The silicon-vacancy pair (SiLa–VLa) in hexagonal La$_2$O$_3$ (charge -2, C1 but nearly Cs symmetry, local vibrational mode: the 3rd highest of 5) was studied in r2SCAN, where its share of the mode's kinetic energy (on the defect's Si) equals 0.45, its share of the mode's kinetic energy (on an O 1.67 Å from the defect's Si, the higher in share of 2 such) equals 0.31, its share of the mode's kinetic energy (on an O 1.67 Å from the defect's Si, the lower in share of 2 such) equals 0.18, its share of the mode's kinetic energy (on an O 1.65 Å from the defect's Si) equals 0.03 and its angle of the motion from the c axis (for the defect's Si) equals 86 degrees.

Within rev-vdW-DF2, O2 adsorbed on Ru(10-15) precovered with 1.8 (EtCp) per nm² (1.69 nm² cell) (remark: an adsorbed state may be short-lived; it may split as it lands) is found to have a shortest bond from adsorbate O to surface Ru of 1.97 Å and a O-O bond length within the adsorbate of 1.44 Å.

Within harmonic transition-state theory on rev-vdW-DF2, Al(N(CH$_3$)$_2$)3I* → Al(N(CH$_3$)$_2$)3* + I* on the Al/Cu-terminated η2-CuAl(001) surface (axis setting b < c < a) (remark: this method missed its lab check on barriers) is found to have a log10 of the forward rate constant in s⁻¹ (200 °C) of 4.8, a log10 of the forward rate constant in s⁻¹ (300 °C) of 6.4, a log10 of the forward rate constant in s⁻¹ (400 °C) of 7.6 and a log10 of the backward rate constant in s⁻¹ (300 °C, per site at unit coverages) of 3.3.

Within HSE06, cadmium-site titanium (TiCd) in sphalerite-type CdTe (ground-state configuration in each charge state) (remark: not checked against measurements) is found to have a change in formation energy at a hydrostatic volume change of -1.5% (charge +1, Fermi level at the valence band top) of -1 meV, a change in formation energy at a hydrostatic volume change of +1.5% (charge +1, Fermi level at the valence band top) of 1 meV, a change in formation energy at -2% biaxial strain in the (001) plane in the most favourable orientation (charge +1, Fermi level at the valence band top) of 33 meV, a change in formation energy at +2% biaxial strain in the (001) plane in the most favourable orientation (charge +1, Fermi level at the valence band top) of 79 meV, a change in formation energy at -1% strain under uniaxial stress along [110] in the most favourable orientation (charge +1, Fermi level at the valence band top) of 35 meV and a change in formation energy at +1% strain under uniaxial stress along [110] in the most favourable orientation (charge +1, Fermi level at the valence band top) of 21 meV.

An O atom (bonded to 1 In and 3 Zn; 2.98 Å from the defect) at interstitial H (charge -1; as H on metal; nearest metals Zn at 1.7 Å, In at 2.1 Å, In at 2.2 Å, In at 3.0 Å and In at 3.0 Å) in indium zinc oxide (amorphous, 2 In per 1 Zn) was studied in HSE06 on r²SCAN geometries (remark: such values missed their lab check; a learned potential made the glass; usually not the lowest form at this charge), where its quadrupole coupling C_Q of ¹⁷O equals 2.79 MHz.

The reaction In(OiPr)2* + F* → In vacancy + InF(OiPr)2(g) at a top In atom (originally bonded to 3 O and 3 F) on fluorinated bixbyite In2O3(111), with 3.4 F per nm² (1.78 nm² cell) was studied in RPBE//r²SCAN+rVV10 (remark: not checked against measurements), where its desorption energy of the etch product equals 3.34 eV.

The recoil ejection of F from the surface of clean Ge(100)-p(2×2) buckled-dimer surface after addition of 6.3 F atoms per nm² (topmost F, bonded to 1 surface Ge atom, initial velocity along the outward normal, 1.28 nm² supercell, T = 0 K) was studied in r²SCAN molecular dynamics (remark: this method missed its lab check on differences between elements' cohesive energies; from the kinematics of one elastic head-on hit from behind, so not a sputtering threshold), where its minimum He ion energy to give the threshold recoil equals 8.85 eV, its minimum Ne ion energy to give the threshold recoil equals 5.09 eV, its minimum Ar ion energy to give the threshold recoil equals 5.83 eV, its minimum Kr ion energy to give the threshold recoil equals 8.45 eV, its minimum Xe ion energy to give the threshold recoil equals 11.5 eV and its minimum electron energy to give the threshold recoil equals 42.3 keV.

the product complex of the gas-phase ligand exchange WO2Cl2 + SiH(CH3)3 → WH(O)2Cl + SiCl(CH3)3 (singlet) was studied in ωB97M-V//ωB97X-D3(BJ) (remark: not checked against measurements), where its enthalpy at 298 K relative to the separated reactants equals -20.4 kJ/mol.

Within r²SCAN on HSE06 geometries, the arsenic-lithium pair (AsN–LiGa) in wurtzite GaN (P6$_3$mc, no. 186) (charge +1, spin 1/2, about C1 symmetry, nucleus: Li with 3 N at 1.89 to 2.06 Å, 1 As at 2.32 Å and 3 Ga at 2.41 to 2.58 Å, part of the defect, 2.32 Å from the atom with the most spin) (remark: a lower, rearranged state exists; the sign means little, as η is near 1) is found to have a quadrupole coupling eQVzz/h of ⁷Li of 0.35 MHz.

Within rev-vdW-DF2, the band of the symmetric Ru-C stretch of C bonded to O and Ru (one mode per cell) at the reacting site after the step O-H* + RuCpEt(CO)2 → O-Ru(C5H5)(CO)2* + C2H6 on α-cristobalite SiO2(101) with 4.9 single silanols per nm² (1.6 nm² cell) (remark: not checked against measurements; the product may have lower forms; less sure, as it couples to atoms that were held) is found to have an infrared intensity (per cell, field normal to the surface) of 0.0 km/mol.

Within r²SCAN+rVV10, an unsupported c-ZrO$_2$(111) film (P-43m, 5 cation layers) (under -4.5% in-plane biaxial strain, no adsorbates, symmetry fixed) (remark: not checked against measurements; keeps its phase only while its symmetry is held) is found to have an effective coordination number in cation layer 1 (counted from the polarization's positive face) of 6.6, an effective coordination number in cation layer 2 (counted from the polarization's positive face) of 7.2, an effective coordination number in cation layer 3 (counted from the polarization's positive face) of 7.2, an effective coordination number in cation layer 4 (counted from the polarization's positive face) of 7.2 and an effective coordination number in cation layer 5 (counted from the polarization's positive face) of 6.7.

Within r²SCAN+rVV10, the reaction Si-O + CH3OH → Si-OCH3 + H-O of one molecule with one Si-O bond in vitreous HfSiO$_4$ (at a representative 1.66 Å Si–O bond, with the attacked Si coordinated by 4 O, and the leaving O by 1 Si and 2 Hf at 100° and 101° to that bond) (remark: a learned potential made the glass; the highest of 2 saddles; a higher saddle may lie on the way) is found to have a zero-point correction to the transition-state energy (relative to the free gas and the empty glass) of 0.02 eV.

SiCl$_4$ on Ni-terminated δ-Ni$_2$Si(100) (b < a < c setting) with 13.4 Si nm⁻² preadsorbed (A = 1.05 nm²) was studied in r²SCAN+rVV10//rev-vdW-DF2 (remark: the same calculation in rev-vdW-DF2 missed its lab check on clean surfaces), where its adsorption energy (negative if bound) equals -0.45 eV.

A Cl atom (bonded to W) of intact adsorbed WCl5 on uncovered (0001) face of cobalt (1.19 nm⁻² coverage) was studied in r²SCAN ΔSCF on r²SCAN+rVV10 geometries (remark: its lab check passed, but had no case like this; a charge-transfer final state, so the main line may lie higher), where its core-level Cl 2p3/2 binding energy (from the Fermi level, calibrated to one measured line) equals 197.74 eV.

Within RPBE on rescaled r²SCAN geometries, a freestanding 2.98 nm thick membrane with (001) surface orientation, made of TiSi$_2$ (Fddd, no. 70) (a < b < c setting, 14 atomic layers thick, ordered H adlayer on the top surface at 5.1 atoms/nm², T = 300 K, transport along [100]) (remark: not checked against measurements) is found to have a ballistic conductance per width of 20.9 G₀/nm, a ballistic conductance per cross-sectional area of 0.537 ×10¹⁵ S/m², a ratio to the bulk's ballistic conductance per area of 0.812, a ratio to the bulk's conductivity (at the same constant relaxation time) of 0.640 and a ratio to the clean film's ballistic conductance (along the same crystal direction) of 0.984.

A surface Ta atom (bonded to 10 Ta, and to Cl and W of the adsorbate; 0.1 Å above the adsorbate-free surface's top heavy atom) beside the adsorbed product of the step WCl4* → WCl3* + Cl* (earlier: WCl5 dissociates at its bond to Cl) on uncovered (110) face of tantalum (0.81 nm⁻² coverage) was studied in r²SCAN+rVV10 (remark: the product may have lower forms), where its shortest bond length Ta-Ta equals 2.79 Å, its longest bond length Ta-Ta equals 3.48 Å, its bond length Ta-Cl (to the adsorbate) equals 2.64 Å and its bond length Ta-W (to the adsorbate) equals 2.69 Å.

Pt (Fm-3m, no. 225) (stretched along [100], otherwise unconstrained) was studied in RPBE (remark: sensitive to the electronic smearing; past the first instability in r2SCAN), where its true tensile stress (at 22.5% tensile strain) equals 23.7 GPa, its true tensile stress (at 25% tensile strain) equals 24.4 GPa, its true tensile stress (at 27.5% tensile strain) equals 24.9 GPa, its true tensile stress (at 30% tensile strain) equals 25.0 GPa, its true tensile stress (at 32.5% tensile strain) equals 24.9 GPa and its true tensile stress (at 35% tensile strain) equals 24.7 GPa.

A C atom (in a molecule with no bond to the surface; bonded to 2 H, C and Ru; one of 2 alike) of intact adsorbed (2,4-dimethylpentadienyl)(ethylcyclopentadienyl)ruthenium on β-Si3N4(0001) with 6.0 NH2 and 6.0 NH per nm² (coverage 0.67 per nm²) was studied in PBEsol ΔSCF on r²SCAN+rVV10 geometries (remark: its lab check passed, but had no case like this), where its core-level C 1s binding energy (from the vacuum level of the adsorbate-free surface, calibrated to one measured line) equals 288.46 eV.

An O atom (bonded to 2 In and 1 Ga at 2.00 to 2.10 Å) in indium gallium oxide (amorphous, 1 In per 2 Ga) (undefected host, quenched structure no. 6) was studied in r²SCAN with semicore states (remark: such values missed their lab check; a learned potential made the glass), where its quadrupole coupling C_Q of ¹⁷O equals -3.69 MHz.

Within RPBE at r²SCAN's lattice, the vacancy-fluorine pair (V$_{\mathrm{Ca}}$–F$_{\mathrm{i}}$) in CaF$_2$ (Fm-3m, no. 225) (charge -1, C3v symmetry, local vibrational mode: the only one, mainly a stretch of F-F) (remark: the structure may be metastable in r2SCAN) is found to have a harmonic wavenumber of 818 cm-1.

Within DD-PBE0 on HSE06 geometries, the lithium-hydrogen pair (Li$_{\mathrm{Ga}}$–H$_{\mathrm{i}}$) in monoclinic Ga$_2$O$_3$ (charge +1, spin 1, on the Ga site with 4 O at a mean 1.84 Å, about Cs symmetry) is found to have a net spin on all the Ga atoms of -0.04 electrons, a net spin on all the H atoms of 0.00 electrons, a net spin on all the Li atoms of -0.01 electrons and a net spin on all the O atoms of 2.05 electrons.

A freestanding 3.15 nm thick membrane with (100) surface orientation, made of OsAl (Pm-3m, no. 221) (21 atomic layers, Al-terminated on both sides, T = 300 K, transport along [010]) was studied in PBEsol on rescaled r²SCAN geometries (remark: not checked against measurements), where its ballistic conductance per width equals 45.9 G₀/nm, its ballistic conductance per cross-sectional area equals 1.13 ×10¹⁵ S/m², its ratio to the bulk's ballistic conductance per area equals 0.894 and its ratio to the bulk's conductivity (at the same constant relaxation time) equals 0.817.

H$_2$_ads → 2 H_ads on Mo(110) (preadsorbed acac, 2.3 nm⁻²) (1.75 nm² cell, acac: acetylacetonate) was studied in r²SCAN+rVV10//rev-vdW-DF2 (remark: not checked against measurements; the layer has a lower arrangement that the search missed), where its reaction energy (each species adsorbed separately) equals -1.16 eV.

An O atom (bonded to 2 In and 1 Zn; 2.95 Å from the defect) at an O vacancy (charge +2; the missing O was bonded to 2 In, 1 Ga and 1 Zn; nearest metals Zn at 2.0 Å, Ga at 2.5 Å, In at 2.6 Å, In at 2.7 Å and Ga at 2.8 Å) in a-InGaZnO (In:Ga:Zn = 2:1:2) was studied in r2SCAN (remark: not checked against measurements; a learned potential made the glass; without the cell's charged background, about 0.2 eV higher per unit of positive charge; with the core hole its sign may differ), where its initial-state O 1s binding-energy shift (relative to its element's mean in the defect-free film) equals -0.27 eV and its initial-state O 1s binding-energy shift (relative to the same atom without the defect) equals 0.17 eV.